[GGA-PBEsol] rutile vanadium dioxide, [110] axis strained uniaxially by -2.25%: density of states within about 0.2 eV of the Fermi level = 0.500 states/eV per atom, spin polarisation near the Fermi level = 87.88 %, largest spin moment on one atom = 0.879 μB, energy relative to the unstrained cell = 7.487 meV/atom, uniaxial stress, positive in tension = -11.31 GPa
[HSE06] Sc4SnC2Se [P-6m2]: density of states within about 0.2 eV of the Fermi level = 0.151 states/eV per atom
[r²SCAN] In2Al2NAs3 [Pmm2], +2% strain along [001], no Poisson relaxation: density of states within about 0.2 eV of the Fermi level = 0.022 states/eV per atom, energy relative to the unstrained cell = 2.606 meV/atom, uniaxial stress, positive in tension = 2.049 GPa
[r2SCAN+D3(BJ)] vanadium hafnium tantalum sulfide (VHfTaS6) [R3]: density of states within about 0.2 eV of the Fermi level = 0.394 states/eV per atom, spin polarisation near the Fermi level = 99.19 %, largest spin moment on one atom = 1.710 μB
[vdW-DF3-opt2] Y2Ag2Al3 intermetallic [C2/m]: density of states within about 0.2 eV of the Fermi level = 0.499 states/eV per atom
[r²SCAN] FeCo3Al4 [P4/mmm]: density of states within about 0.2 eV of the Fermi level = 0.388 states/eV per atom, spin polarisation near the Fermi level = -44.04 %, largest spin moment on one atom = 0.556 μB
[r²SCAN] W [Cccm]: density of states within about 0.2 eV of the Fermi level = 0.911 states/eV per atom
[mBEEF] CoCu2Al2 intermetallic [Imm2]: density of states within about 0.2 eV of the Fermi level = 0.393 states/eV per atom
[BLYP] Sr2CoAsO6 [I4/m] (remark: not the ground state): density of states within about 0.2 eV of the Fermi level = 0.549 states/eV per atom, spin polarisation near the Fermi level = -76.60 %, largest spin moment on one atom = 2.734 μB
[optB88-vdW] Zr3Ni2Cu intermetallic [Cmmm]: density of states within about 0.2 eV of the Fermi level = 1.065 states/eV per atom
[GGA-PBEsol] nickel iron oxide (NiFe3O6) [Cmmm] (remark: not the ground state; doubtful: the cells may be in different spin or electronic states, so their differences needn't come from the stated change): density of states within about 0.2 eV of the Fermi level = 0.984 states/eV per atom, spin polarisation near the Fermi level = -55.96 %, largest spin moment on one atom = 2.035 μB
[HSE06] magnesium zirconium nitride (MgZr4N5) [Immm], +1.5% equibiaxial strain in (001): density of states within about 0.2 eV of the Fermi level = 0.211 states/eV per atom, energy relative to the unstrained cell = 8.718 meV/atom, mean in-plane stress, positive in tension = 7.814 GPa